## HZO in No. 7, Pt-for-Hf substitution, polar orthorhombic phase, Hf and Zr in alternate (001) planes, charge -1, spin 1/2, about C1 symmetry, nucleus: Zr with 7 O at 2.03 to 2.28 Å, 3.22 Å from the atom with the most spin
PBEsol on HSE06 geometries results
remark: hardly checked against measurements for such a metal; the isotropic part lacks core polarization
Zr-91 spin-dipolar hyperfine constant A_dip (A∥ = A_iso + 2A_dip): 0.22 MHz